We ran r2SCAN ΔSCF on the C–Se complex (CP–SeP) in InP (charge 0, atom: C with 4 In at 2.20 to 2.24 Å, part of the defect) (remark: such values missed their lab check; one k-point can split like atoms by about 0.3 eV) and found that its C 1s BE shift referenced to the carbon-on-phosphorus defect with charge -1 is 0.30 eV, its C 1s BE shift due to initial-state effects, relative to the C-on-P defect at q = -1 is 0.29 eV and its core-hole screening contribution to the C 1s binding-energy shift with respect to substitutional C_P with charge -1 is 0.01 eV.
When CH3CHCH2_ads → CH3CHCH_ads + H_ads on aluminum-terminated NiAl(100) is calculated with harmonic transition-state theory on rev-vdW-DF2 (remark: this method missed its lab check on barriers), the decadic logarithm of the forward rate coefficient in s⁻¹ at 200 °C is 1.9, the decadic logarithm of the forward rate coefficient in s⁻¹ at 300 °C is 3.9, the decadic logarithm of the forward rate coefficient in s⁻¹ at 400 °C is 5.3, the lg(k_rev/s⁻¹) at 300 °C, site-normalised, unit coverages is 3.9 and the log₁₀ of the surface reaction probability per collision from the gas phase at 300 °C is 0.0.
When an H-occupied O vacancy in amorphous Sn-Zn oxide with Sn:Zn = 2:1 (mean of the values at the individual sites) is calculated with DD-PBE0 (remark: a learned potential made the glass; not checked against measurements; some of its traps are shallow in r2SCAN, and may ionise in a larger cell; at some sites another trap is over 1 eV lower), the charge-state transition level (+/−) under the CBM is -0.45 eV and the E_CBM − ε(+1/-1), with any energy-lowering hop made in each charge state is -0.66 eV.
We ran PBEsol ΔSCF on HSE06 geometries on an O atom (bonded to 1 Si at 1.60 Å and 1 Hf at 2.00 Å with an angle of 127°; 2.9 Å from the defect's centre; 1.2 Å into the amorphous SiO2 from the interface) at an O vacancy with added N (charge -1; 0.8 Å into the orthorhombic Hf0.5Zr0.5O2 from the interface) in a stack of amorphous SiO2 with an orthorhombic Hf0.5Zr0.5O2(100) overlayer (remark: atoms' shifts narrowly missed their lab check; one small model of the interface; the alloy is an ordered stand-in) and found that its O 1s binding energy shift with respect to the same atom without the defect is -0.26 eV, its contribution of initial-state effects to the oxygen 1s XPS shift compared with the same atom without the defect is -0.26 eV and its final-state term of ΔE_B(O 1s) relative to the same atom in the defect-free model is 0.00 eV.
When Co replacing La (CoLa) in hexagonal La2O3 [No. 164] (0 charge state, spin-2, near-Cs symmetry) is calculated with r2SCAN on HSE06 geometries, the net unpaired spin on all cobalt atoms combined is 2.98 electrons, the net unpaired spin on all lanthanum atoms combined is 0.04 electrons and the net unpaired spin on all oxygen atoms combined is 0.98 electrons.
When the removal of one surface atom as H2O(g) on hydroxylated α-Al2O3(1-102), with 4.1 terminal OH and 4.1 bridging OH per nm², after adsorbing 0.8 HF per nm² (1.22 nm^2 surface supercell) is calculated with HSE06//r2SCAN+rVV10 (remark: not checked against measurements; an upper bound; the starting surface has a lower form), the energy of removal at the most favourable site found, using surface ligands where any are needed is 1.54 eV.
When the N–S complex (NO–SO) in ZnO (charge state 0, total spin 1/2, point group approx. Cs) is calculated with HSE06, the net unpaired spin on all nitrogen atoms combined is 0.68 electrons, the net unpaired spin on all oxygen atoms combined is 0.09 electrons, the net unpaired spin on all sulfur atoms combined is 0.11 electrons and the net unpaired spin on all zinc atoms combined is 0.12 electrons.
When layered hexagonal phase of ZnO containing sodium at 16.7% and gallium at 16.7% of the cation sites, constrained to stay flat (fully relaxed, single Zn32Na8Ga8O48 SQS) is calculated with HSE06 on r2SCAN+rVV10 geometries (remark: this method missed its lab check), the computed electronic band gap (counting any defect levels) is 2.23 eV.